substrate-free ZrO₂ film with a thickness of 3 cation layers, cut parallel to the (110) plane of the polar Pca21 crystal, polar axis along c, clean surfaces; one-shot HSE06 on r²SCAN+rVV10 orbitals and geometries (remark: not checked against measurements; the film left that phase as it relaxed, and what it became depends on the search; the k-mesh can miss a band edge); mean ionization potential (IP) of the top and bottom surfaces: 7.74 eV; electron affinity referenced to the mean vacuum level of the two surfaces: 2.71 eV; calculated VBM–CBM gap (counting any surface states): 5.02 eV
vacuum-separated HfO₂ (001) slab containing 8 cation layers and constructed from the monoclinic structure (space group P21/c), relaxed in-plane lattice parameters, as-cut surface areas, clean surfaces; r²SCAN+rVV10 (remark: the same calculation in HSE06 missed its lab check; the k-mesh can miss a band edge); IP (bulk VBM, average of both sides): 7.93 eV